Simulation summary

Formula  Space group  Method  Remark  Total magnetic moment per atom [μB/atom]
lithium tellurate  P4122  r2SCAN  -  0.00
Sr3CaAu  Cm  r2SCAN  the magnetic order is undecided  0.04
Li3BiS3  P-31m  r2SCAN  -  0.00
Y2Os3B5  C2  r2SCAN  -  0.00
dinickel silicide  I4/mmm  r2SCAN  -  0.00
Sc2SbI2  R-3m  r²SCAN+D4  -  0.00
Sr4In3Ge  Amm2  r2SCAN  -  0.00
chalcopyrite copper gallium selenide  -  r2SCAN  -  0.00
La5Ge5Si2  C2/m  r2SCAN  -  0.00
BaCu(AsO4)F  P212121  r²SCAN+U  the magnetic order is undecided  0.12
Hg3BeTe4  P-43m  r²SCAN+rVV10  -  0.00
PbVO3  P4mm  r2SCAN  -  0.00
BaAgBiSe3  P21/m  HSE06  -  0.00
Hf3Ga3C  Fd-3m  r2SCAN  -  0.00
Hg3SiS2F6  P-3m1  r²SCAN+rVV10  -  0.00
ScV5Ge5  C2/m  r2SCAN  the magnetic order is undecided  0.07
TiTcB2  Pnma  r2SCAN  -  0.00
CdZn3Te4  P-43m  r²SCAN+rVV10  -  0.00
AuInSe2  I-42m  r2SCAN  -  0.00
La2WO6  Pmn21  r2SCAN  -  0.00
MgZnSnO4  P4122  r²SCAN+rVV10  -  0.00
RbNa2CrO4  P21/m  r²SCAN+U  the magnetic order is undecided  0.12
Rb4In2S5  P-1  r²SCAN+rVV10  -  0.00
NdIrSi3  I4mm  r2SCAN  4f moments left out  0.00
Mn10Ge3Si3  P-62m  r2SCAN  -  1.82
Ba3ZnGa  Amm2  rev-vdW-DF2  -  0.00
Ga3AlN4  Pm  r2SCAN  -  0.00
SbS  C2/m  optB86b-vdW  -  0.00
LiVCl4  C2/m  r²SCAN+rVV10  -  0.00
KMgSb  P4/nmm  r2SCAN  -  0.00
HgPo  Fm-3m  r²SCAN+rVV10  -  0.00
tricalcium diborate  R-3c  r²SCANh  -  0.00